Computed values

SevenNet-l3i5 (machine-learned potential) run on CuPt5 [Cmmm, no. 65] finished: cell volume per atom = 15.1 A^3/atom
HSE06+D3(BJ) run on Nb5TaC3Te6 [Cm, no. 8] finished: cell volume per atom = 18.5 A^3/atom